1. NbKSe2 (Cm, #8): G0W0 from r²SCAN, with spin-orbit coupling where it matters, at 300 K n-type DOS effective mass m_d* at the G₀W₀ level 5.63 mₑ
2. K2TaNbO6 (R3m): G0W0 from r²SCAN, with spin-orbit coupling where it matters, at 300 K n-type DOS effective mass m_d* at the G₀W₀ level 1.18 mₑ
3. ZnGa2SnAs4 (I-4), start: r²SCAN, carriers: electrons: G0W0 from r²SCAN, with spin-orbit coupling where it matters, at 300 K n-type DOS effective mass m_d* at the G₀W₀ level 0.05 mₑ
4. InCdMgAsSe2 (P3m1, #156), start: r²SCAN, carriers: electrons: G0W0 from r²SCAN, with spin-orbit coupling where it matters, at 300 K n-type DOS effective mass m_d* at the G₀W₀ level 0.10 mₑ
5. BeLiP (Pnma, #62), start: r²SCAN, carriers: electrons: G0W0 from r²SCAN, with spin-orbit coupling where it matters, at 300 K n-type DOS effective mass m_d* at the G₀W₀ level 2.40 mₑ
6. YTlSe4 (I4/mcm, #140), start: r²SCAN, carriers: electrons: G0W0 from r²SCAN, with spin-orbit coupling where it matters, at 300 K n-type DOS effective mass m_d* at the G₀W₀ level 1.61 mₑ
7. YTlTe4 (I4/mcm, #140), start: r²SCAN, carriers: electrons: G0W0 from r²SCAN, with spin-orbit coupling where it matters, at 300 K n-type DOS effective mass m_d* at the G₀W₀ level 1.60 mₑ
8. Sc14LiNa6As7S14 (R-3, #148), start: r²SCAN, carriers: electrons: G0W0 from r²SCAN, with spin-orbit coupling where it matters, at 300 K n-type DOS effective mass m_d* at the G₀W₀ level 1.71 mₑ
9. NiHfGe (F-43m, #216): G0W0 from r²SCAN, with spin-orbit coupling where it matters, at 300 K n-type DOS effective mass m_d* at the G₀W₀ level 2.49 mₑ
10. Sc2NaAsS2 (R3m, #160), start: r²SCAN, carriers: electrons: G0W0 from r²SCAN, with spin-orbit coupling where it matters, at 300 K n-type DOS effective mass m_d* at the G₀W₀ level 2.04 mₑ
11. α-GeTe: G0W0 from r²SCAN, with spin-orbit coupling where it matters, at 300 K n-type DOS effective mass m_d* at the G₀W₀ level 0.53 mₑ
12. Hg2GeTe4 (I-4, #82), start: r²SCAN, carriers: electrons: G0W0 from r²SCAN, with spin-orbit coupling where it matters, at 300 K n-type DOS effective mass m_d* at the G₀W₀ level 0.08 mₑ
13. V2CaO6 (I4/mmm, #139): G0W0 from r²SCAN, with spin-orbit coupling where it matters, at 300 K n-type DOS effective mass m_d* at the G₀W₀ level 2.07 mₑ
14. Sn3TiO8 (Pc, #7), start: r²SCAN, carriers: electrons: G0W0 from r²SCAN, with spin-orbit coupling where it matters, at 300 K n-type DOS effective mass m_d* at the G₀W₀ level 0.49 mₑ
15. CeBaN2 (R-3m, #166), start: r²SCAN, carriers: electrons: G0W0 from r²SCAN, with spin-orbit coupling where it matters, at 300 K n-type DOS effective mass m_d* at the G₀W₀ level 0.68 mₑ
16. Zr2HfSe6 (P-31m, #162), start: r²SCAN, carriers: electrons: G0W0 from r²SCAN, with spin-orbit coupling where it matters, at 300 K n-type DOS effective mass m_d* at the G₀W₀ level 1.83 mₑ
17. RuZrSe (F-43m, #216): G0W0 from r²SCAN, with spin-orbit coupling where it matters, at 300 K n-type DOS effective mass m_d* at the G₀W₀ level 0.16 mₑ
18. NbTaLi2O6 (R3, #146): G0W0 from r²SCAN, with spin-orbit coupling where it matters, at 300 K n-type DOS effective mass m_d* at the G₀W₀ level 4.04 mₑ
19. Al2Ga2C3 (R-3m, #166): G0W0 from r²SCAN, with spin-orbit coupling where it matters, at 300 K n-type DOS effective mass m_d* at the G₀W₀ level 0.73 mₑ
20. HfPd2S6 (R-3m, #166), start: r²SCAN, carriers: electrons: G0W0 from r²SCAN, with spin-orbit coupling where it matters, at 300 K n-type DOS effective mass m_d* at the G₀W₀ level 2.15 mₑ
21. HfGeSe3 (Pnma): G0W0 from r²SCAN, with spin-orbit coupling where it matters, at 300 K n-type DOS effective mass m_d* at the G₀W₀ level 1.66 mₑ
22. Bi12TiO20 (I23): G0W0 from r²SCAN, with spin-orbit coupling where it matters, at 300 K n-type DOS effective mass m_d* at the G₀W₀ level 1.67 mₑ
23. PtMgS3 (R-3, #148): G0W0 from r²SCAN, with spin-orbit coupling where it matters, at 300 K n-type DOS effective mass m_d* at the G₀W₀ level 3.45 mₑ